Computed values

double perovskite Ca2LuNbO6 by r2SCAN meta-GGA -> mean Bader basin volume (Ca) 11.8 Å³, mean Bader basin volume (Lu) 11.5 Å³, mean Bader basin volume (Nb) 8.8 Å³, mean Bader basin volume (O) 14.0 Å³
KNaCrO4 (P3m1) by r2SCAN meta-GGA -> mean Bader basin volume (K) 18.8 Å³, mean Bader basin volume (Na) 9.0 Å³, mean Bader basin volume (Cr) 7.1 Å³, mean Bader basin volume (O) 17.6 Å³
CuNi6S8 (R-3) by r2SCAN meta-GGA -> mean Bader basin volume (Cu) 15.5 Å³, mean Bader basin volume (Ni) 10.0 Å³, mean Bader basin volume (S) 20.2 Å³
NH4N5 (Pcca) by r²SCAN+rVV10 -> mean Bader basin volume (N) 13.3 Å³, mean Bader basin volume (H) 2.5 Å³
In2Sn (I4/mmm) by r2SCAN meta-GGA -> mean Bader basin volume (In) 26.1 Å³, mean Bader basin volume (Sn) 28.1 Å³
ilmenite-type MgGeO3 (R-3) by r2SCAN meta-GGA -> mean Bader basin volume (Mg) 4.6 Å³, mean Bader basin volume (Ge) 6.2 Å³, mean Bader basin volume (O) 12.6 Å³
SiSe2 (P-4m2) by r²SCAN+rVV10 -> mean Bader basin volume (Si) 8.8 Å³, mean Bader basin volume (Se) 32.8 Å³
ZrNiGa (P-62m) by r2SCAN meta-GGA -> mean Bader basin volume (Zr) 13.9 Å³, mean Bader basin volume (Ni) 16.4 Å³, mean Bader basin volume (Ga) 16.4 Å³
CaPd(PO4)2 (P-3) by r2SCAN meta-GGA -> mean Bader basin volume (Ca) 12.8 Å³, mean Bader basin volume (Pd) 10.7 Å³, mean Bader basin volume (P) 2.8 Å³, mean Bader basin volume (O) 13.5 Å³
LiTl(IO3)4 (P-1) by r²SCAN+rVV10 -> mean Bader basin volume (Li) 3.2 Å³, mean Bader basin volume (Tl) 15.4 Å³, mean Bader basin volume (I) 16.4 Å³, mean Bader basin volume (O) 15.7 Å³
Y3Mg3Pd2Ga (P-62m) by r2SCAN meta-GGA -> mean Bader basin volume (Y) 17.7 Å³, mean Bader basin volume (Mg) 8.2 Å³, mean Bader basin volume (Pd) 38.9 Å³, mean Bader basin volume (Ga) 42.5 Å³
LaCu6In6 (Immm) by r2SCAN meta-GGA -> mean Bader basin volume (La) 21.9 Å³, mean Bader basin volume (Cu) 14.9 Å³, mean Bader basin volume (In) 20.4 Å³
FrIn(SeO4)2 (P-3) by r2SCAN meta-GGA -> mean Bader basin volume (Fr) 41.9 Å³, mean Bader basin volume (In) 11.4 Å³, mean Bader basin volume (Se) 8.5 Å³, mean Bader basin volume (O) 17.1 Å³
La6Ni3Ag (P21/m) by r2SCAN meta-GGA -> mean Bader basin volume (La) 29.8 Å³, mean Bader basin volume (Ni) 24.8 Å³, mean Bader basin volume (Ag) 34.3 Å³
BaRuInP (P4/nmm) by r²SCAN+rVV10 -> mean Bader basin volume (Ba) 29.1 Å³, mean Bader basin volume (Ru) 16.9 Å³, mean Bader basin volume (In) 33.8 Å³, mean Bader basin volume (P) 21.5 Å³
NH4FrF2 (Pnma) by r2SCAN meta-GGA -> mean Bader basin volume (Fr) 40.9 Å³, mean Bader basin volume (N) 17.6 Å³, mean Bader basin volume (H) 2.3 Å³, mean Bader basin volume (F) 18.0 Å³